| compound | symmetry | system | experiment | method | remark | result |
|---|---|---|---|---|---|---|
| Na₂Si₂O₅ (disodium disilicate) | Ccc2, orthorhombic | - | - | PBE | - | CBM effective mass 0.51 m₀ |
| TaAsCl | - | freestanding sheet, +1.6% uniaxial strain along a shortest lattice vector | - | PBEsol | doubtful: the cells may differ in a second way, such as a distortion that only some of them made, so their differences needn't come from the stated change | work function φ 5.06 eV |
| SnPBr | P3m1 | on the lattice of SnAsBr | - | r²SCAN+rVV10 | - | lowest zone-center optical phonon frequency (negative if imaginary) -26.22 cm⁻¹ |
| MnZnTiO₄ | P4₁22, tetragonal | - | - | PBE+U | - | cell length a 6.149 angstrom; lattice parameter c 8.576 angstrom |
| PbSiC₂ | P3m1, trigonal | - | - | PBEsol | - | theoretical density 7.719 g/cc; mean nearest-neighbour distance 1.973 angstrom; cell length a 3.375 angstrom; lattice parameter c 5.655 angstrom; avg. NN distance at the Pb site (4 neighbors) 2.205 angstrom |
| Ni2MnGa | Fm-3m | - | ordered moment = 3.05 μB (for Mn, 220 K, powder neutron diffraction) | PBEsol | - | N(E) within ~0.2 eV of EF 0.672 states/eV per atom; average vF 4.247 10⁵ m/s; spin polarization near the Fermi level -31.13 %; maximum local spin moment 3.280 Bohr magnetons |
| K2CuF4 | I4/mmm | - | - | r2SCAN | not the ground state | total magnetic moment per atom 0.00 μ_B/atom |
| LaSnPt₂ | P4/mmm, tetragonal | - | - | PET-MAD-S 1.6 (machine-learned potential) | - | GH 12.34 GPa; modulus of elasticity (Hill average) 35.58 GPa; elastic constant C11 126.6 GPa; elastic constant C12 99.03 GPa; elastic constant C13 82.65 GPa; elastic constant C33 137.5 GPa |